AgCa4GeN2 (space group #38) was studied in MACE-MPA-0 (machine-learned potential), where its cell volume per atom equals 20.3 Å³ per atom.
Within G0W0+BSE, CS2 (space group #64) (pressurized to 2 GPa) is found to have an electron–hole binding energy of the lowest direct excitonic state of 1.613 eV and a 589 nm refractive index with excitonic contributions included of 2.015.
Within MACE-MPA-0 (machine-learned potential), Nb6FeBi2 intermetallic (space group #189) is found to have a heat of formation of 0.08 eV atom⁻¹.
As2SSe2 (space group C2/m) (at 0.5 GPa) was studied in MN12-SX, where its theoretical lowest direct bandgap equals 1.428 eV, its harmonic average of the effective mass of holes over crystal directions equals 0.474 m_0 and its median optical transition energy equals 3.659 eV.
gallium indium aluminum nitride (GaIn3AlN5) (space group #44) was studied in r2SCAN meta-GGA, where its B_0 equals 162 GPa.
InAl5As5Sb (space group Cm) (on the lattice of InAl5P5Sb) was studied in r2SCAN meta-GGA (remark: doubtful), where its m_e* equals 0.31 m_0.
Fe5Co3NiPd intermetallic (space group #8) ([010] axis strained uniaxially by -0.75%) was studied in DFT (PBEsol), where its largest Pd–ligand distance in the first coordination shell equals 2.840 Å and its mean transverse strain ε_trans equals 0.297 %.
Within DFT (PBEsol), Nb2MoCo intermetallic (space group #123) is found to have a heat of formation of -0.06 eV atom⁻¹.
Within PET-OMat-S (machine-learned potential), Rh4NiMn5 intermetallic (space group #156) is found to have a B_0 of 211 GPa.
barium scandium oxide (BaSc4O7) (space group #31) (lattice parameters set to BaGa4O7 values) was studied in DFT (PBEsol), where its theoretical electronic band gap equals 4.00 eV.
UCu2P2O10 (space group C2/m) was studied in HSE03, where its theoretical electronic band gap equals 3.55 eV.
magnesium nickel chloride (MgNi2Cl6) (space group #12) was studied in DFT-LDA (remark: doubtful: it includes the strain energy of another functional's geometry), where its heat of formation equals -1.28 eV atom⁻¹.
Experiment gives MnSi (B20, P213) at ambient pressure an ordered moment of 0.4 μB (for Mn, approximate, low-temperature helical phase). B20 MnSi (pressurized to 15 GPa) was studied in v2-sregTM, where its density of states N(E) averaged over approximately E_F ± 0.2 eV equals 0.500 states/eV per atom, its spin polarization near the Fermi level equals -56.44 % and its maximum spin magnetic moment on a single atom equals 1.026 μ_B.
Within HSE12s+SOC, LuIrAl intermetallic (space group #189) (-1.2% equibiaxial strain in (0001)) is found to have a cell volume per atom of 18.2 Å³ per atom.
Within r2SCAN meta-GGA, ZrRb2I3Br3 (space group #166) is found to have a theoretical lowest direct bandgap of 2.251 eV.
tin cadmium oxide (Sn3CdO4) (space group #166) was studied in r2SCAN meta-GGA, where its cell volume per atom equals 15.6 Å³ per atom.
Experiment gives HfN (B1, Fm-3m) a formation enthalpy of -88.2 kcal/mol, or -1.91 eV/atom (298 K). Within r2SCAN meta-GGA, HfN (space group F-43m) is found to have a heat of formation of -1.63 eV atom⁻¹.
Within r2SCAN meta-GGA, HTT NiLa2O4 ([001] axis strained uniaxially by +4.5%) (remark: not the ground state; doubtful) is found to have a density of states N(E) averaged over approximately E_F ± 0.2 eV of 0.195 states/eV per atom and a spin polarization near the Fermi level of -62.89 %.
NbSn intermetallic (space group #198) was studied in r2SCAN+rVV10 (remark: doubtful: it includes the strain energy of another functional's geometry), where its relative total energy (I4/mmm phase taken as zero) equals -74.90 meV atom⁻¹.
vanadium tungsten oxide (VWO2) (space group #166) was studied in DFT (PBEsol), where its density of states N(E) averaged over approximately E_F ± 0.2 eV equals 0.630 states/eV per atom and its average band velocity magnitude at E_F equals 3.437 10⁵ m/s.
Within MEAM (force field), Co2FeNi3 intermetallic (space group #123) is found to have a G_H of 87.39 GPa, a Young's modulus (Voigt–Reuss–Hill average) of 228.2 GPa, a stiffness matrix element C11 of 341.5 GPa, a stiffness matrix element C12 of 95.80 GPa, a stiffness matrix element C13 of 144.0 GPa and a stiffness matrix element C33 of 312.4 GPa.
Within LAK, indium aluminum nitride (In2AlN3) (space group #156) ([0001] axis strained uniaxially by +1.5%) is found to have a cell volume per atom of 14.4 Å³ per atom.
Within N12-SX, GaIn2P2As (space group #8) is found to have a theoretical lowest direct bandgap of 1.353 eV.
NbSi2C3 (space group #156) (pressurized to 6 GPa) was studied in r2SCAN meta-GGA, where its change in cell volume equals -2.694 %.
Al2MgSe2S2 (space group #81) was studied in r2SCAN meta-GGA, where its cell volume per atom equals 23.7 Å³ per atom.
γ-Ca2SiO4 was studied in mBEEF, where its theoretical electronic band gap equals 5.05 eV.
ZnHg3Se3Te (space group #25) was studied in HSE06 hybrid DFT, where its theoretical lowest direct bandgap equals 0.246 eV.
Sc3Zn4 (space group I4/mmm) was studied in MS-PBEl (remark: doubtful: it includes the strain energy of another functional's geometry), where its heat of formation equals -0.22 eV atom⁻¹.
tungsten boride (W2B3) (space group #63) was studied in MACE-MPA-0 (machine-learned potential), where its cell volume per atom equals 9.4 Å³ per atom.
PtZnPb2O6 (space group R3) was studied in r2SCAN meta-GGA, where its mass density equals 9.955 g/cm^3, its average nearest-neighbor distance equals 2.086 Å, its unit cell dimension a equals 5.595 Å, its unit-cell edge length c equals 14.23 Å and its mean bond length between the Zn site and its 6 nearest neighbours equals 2.150 Å.
Within DFT (PBEsol), SnGe4Si7 (space group #156) (under biaxial strain of +3% in the (0001) plane, other dimensions fixed) is found to have an E_strain of 21.77 meV atom⁻¹ and an average in-plane stress (tensile positive) of 4.937 GPa.
Within DFT (PBEsol), strontium lanthanum tantalum oxide (Sr2LaTaO6) (space group #148) (remark: doubtful) is found to have a harmonic average of the effective mass of holes over crystal directions of 2.901 m_0.